DFT results

According to DFT-r2SCAN, a (101̄0)-oriented delta′-NbN surface has a surface formation energy of 2.47 J/m^2. According to DFT-r2SCAN, a (010)-oriented Al20 Gd11 O48 Sb1 surface in F222 (remark: may be polar) has a surface formation energy of 1.87 J/m^2. According to DFT-r2SCAN, a (011)-oriented B19 VPt surface has a surface formation energy of 2.37 J/m^2. According to r²SCAN+D4, a (110)-oriented AlC₄N₂H₄Br₃ surface in C2/c has a surface formation energy of 0.15 J/m^2. According to DFT-r2SCAN, a (101̄)-oriented Mo2 Ni1 P1 surface in P2₁/m (no spin) (remark: perhaps lowered by a distortion) has a surface formation energy of 1.99 J/m^2. According to DFT-r2SCAN, the (21-31) surface of Mo7Cr in R-3m has a surface formation energy of 3.24 J/m^2. According to r²SCAN+rVV10, a (201)-oriented Cu1 Ge2 Sr3 surface in Pnma has a surface formation energy of 0.77 J/m^2. At the DFT-r2SCAN level, a (001)-oriented F4 Nb1 surface in I4/mmm shows a surface formation energy of 0.11 J/m^2. According to DFT-r2SCAN, a (121)-oriented Cu4 Ge4 Sc3 surface in Immm has a surface formation energy of 1.31 J/m^2. According to DFT-r2SCAN, the (001) surface of CaPt3O6 in Cmmm (remark: may be polar) has a surface formation energy of 1.55 J/m^2. According to DFT-r2SCAN, a (010)-oriented Al12 In1 N24 Sc11 surface in Pm has a surface formation energy of 1.79 J/m^2. At the DFT-r2SCAN level, a (110)-oriented surface of yttrium gallium garnet (Y₃Ga₅O₁₂) shows a surface formation energy of 2.07 J/m^2. According to DFT-r2SCAN, a (100)-oriented ordered Mg₀.₂₅Cd₀.₇₅Te surface in Amm2 has a surface formation energy of 0.30 J/m^2. According to r²SCAN+rVV10, the (010) surface of Ga11RuSe30 in P1 has a surface formation energy of 0.16 J/m^2. At the DFT-r2SCAN level, a (201̄)-oriented B1 Cu1 S1 Se1 surface in Cc shows a surface formation energy of 0.32 J/m^2. At the DFT-r2SCAN level, a (001)-oriented Cu2 S1 Se2 Sn1 surface in Cc shows a surface formation energy of 0.32 J/m^2. At the r²SCAN+D4 level, a (100)-oriented Si1 Te1 surface in Pnma shows a surface formation energy of 0.21 J/m^2. At the DFT-PBEsol level, a (001)-oriented Pt2 Si1 surface in I4/mmm shows a surface formation energy of 1.66 J/m^2. At the DFT-r2SCAN level, the (121) surface of MgCu3 in Pmmn shows a surface formation energy of 1.37 J/m^2. At the r²SCAN+rVV10 level, a (100)-oriented Ge1 S6 Sb3 surface in Cmc2₁ shows a surface formation energy of 0.37 J/m^2. At the DFT-r2SCAN level, a (010)-oriented Cu2 Fe3 Mn3 surface in Pmmm shows a surface formation energy of 1.99 J/m^2. At the DFT-r2SCAN level, a (001)-oriented ordered ZnGeAs₀.₅P₁.₅ surface in C2 shows a surface formation energy of 0.86 J/m^2. At the DFT-r2SCAN level, a (101̄0)-oriented Bi1 Zr5 surface in P6̄2m shows a surface formation energy of 1.34 J/m^2. At the r²SCAN+rVV10 level, a (325̄1)-oriented F2 N5 P1 S3 surface in R3m shows a surface formation energy of 0.14 J/m^2.